DFT results

r²SCAN shifted to the HSE06 gap predicts that Mg₄Sb₂O₉ (P-1) has a refractive index at long wavelengths of 1.80, an electronic permittivity of 3.25, a refractive index at 589 nm of 1.83, a birefringence at long wavelengths of 0.035, a birefringence at 589 nm of 0.038 and a Abbe number of 43. HSE06 hybrid DFT gives Na₄(O₂)₃ (Cc) a sizes of the largest moments within atomic spheres (O) of 0.29 μB. r2SCAN meta-GGA gives BaB₂C₂ (P4/mbm) an absorption of a small sphere in water (400 to 700 nm) of 15 μm²/μm³ and an absorption of a small sphere in water (700 to 1350 nm) of 6.1 μm²/μm³. r²SCAN+rVV10 gives GeBrCl (P-1) a nearest neighbours (Ge–Cl) of 2.30 Å and a nearest neighbours (Ge–Br) of 2.58 Å. r2SCAN meta-GGA gives Mg₅NbRh₆ (Cmmm) a mean Bader basin volume (Mg) of 5.1 Å³, a mean Bader basin volume (Nb) of 12.9 Å³ and a mean Bader basin volume (Rh) of 23.4 Å³. r2SCAN meta-GGA gives Sc₄AgZn₃ (P4/mmm) a width of hyperbolic range of 0.00 eV and a mean interband ε2 from 800 to 2500 nm of 20. r2SCAN meta-GGA gives LaNb(PO4)2(SO4) (Cc) an elastic constant (C44) of 46.9 GPa, an elastic constant (C55) of 46.8 GPa, an elastic constant (C66) of 29.8 GPa, an elastic constant (C15) of 14.5 GPa, an elastic constant (C25) of -14.7 GPa and an elastic constant (C35) of -1.9 GPa. r2SCAN meta-GGA predicts that Ca₃Mg₈Zn₃ (Immm) has a resistivity times mean free path along worst axis of 17.9 ×10⁻¹⁶ Ω m².